Cu (Fm-3m), adsorbed atomic Cl on the (111) surface, unreconstructed, with the B step (close-packed, with a triangular microfacet), on the vicinal (332) surface with terraces 11.7 Å wide, one Cl per 7.6 Å of step, with Cl in the terrace's middle, bonded to 1 Cu of the terrace; DFT (PBEsol) (remark: not checked against measurements; on a coarse k-mesh; may be a saddle); energy above the most favorable binding site at the terrace center: 0.50 eV
Ag (No. 225), adsorbed Cl* on the (111) facet, Cl at the terrace center, 1-fold coordinated to terrace Ag, on the unreconstructed stepped (557) surface with 14.1 Å wide terraces and A steps (close-packed, square microfacet), 1 Cl per 8.6 Å of step length; DFT (PBEsol) (remark: not checked against measurements; on a coarse k-mesh; may be a saddle); energy above the most favorable binding site at the terrace center: 0.42 eV
Pt (Fm-3m), adsorbed atomic S on the (111) surface, unreconstructed, with the A step (close-packed, with a square microfacet), on the vicinal (557) surface with terraces 13.6 Å wide, one S per 8.3 Å of step, with S in the terrace's middle, in an hcp hollow, bonded to 3 Pt of the terrace; DFT (PBEsol) (remark: not checked against measurements; on a coarse k-mesh; may be a saddle); energy above the most favorable binding site at the terrace center: 0.16 eV